fingerite (Cu₁₁O₂₆V₆), neutral oxygen monovacancy, O-rich chemical potentials, position 2i, (x, y, z) = (0.27, 0.6, 0.28) by DFT-r2SCAN → unrelaxed defect formation energy 2.63 eV, change in net magnetisation 0.0 Bohr magnetons
CaF2-type NiSi₂, neutral silicon monovacancy, silicon chemical potential at its upper limit by DFT-r2SCAN → unrelaxed defect formation energy 0.65 eV, change in net magnetisation 0.0 Bohr magnetons
tetragonal B₂Fe₂Y (I4/mmm), neutral yttrium monovacancy, yttrium chemical potential at its upper limit by DFT-r2SCAN → unrelaxed defect formation energy 4.90 eV, change in net magnetisation 0.9 Bohr magnetons
orthorhombic HfO₄Sn (Cmmm), neutral oxygen monovacancy, O-rich chemical potentials, position 4i, (x, y, z) = (0, 0.31, 0) by DFT-r2SCAN → unrelaxed defect formation energy 5.33 eV, change in net magnetisation 0.0 Bohr magnetons
LiCaP3O9 (P-1), neutral Ca vacancy, Ca-rich by DFT-r2SCAN → unrelaxed defect formation energy 13.40 eV, change in net magnetisation 2 Bohr magnetons
cubic AlIn₇Sb₈ (F-43m), neutral antimony monovacancy, 16e site (0.88, 0.88, 0.88), under Sb-rich conditions by r2SCAN+rVV10 → unrelaxed defect formation energy 3.21 eV
Aurivillius-phase Bi₂O₉SrTa₂ (Cmc2₁), neutral oxygen monovacancy, 8b position, fractional coordinates (0.25, 0.02, 0.3), oxygen-rich conditions by DFT-r2SCAN → unrelaxed defect formation energy 4.18 eV, change in net magnetisation 0.0 Bohr magnetons
MgCd7Te8 (F-43m), neutral Cd vacancy, site 4b at 0.5 0.5 0.5, Cd-rich by r2SCAN+rVV10 → unrelaxed defect formation energy 3.24 eV, change in net magnetisation 0.0 Bohr magnetons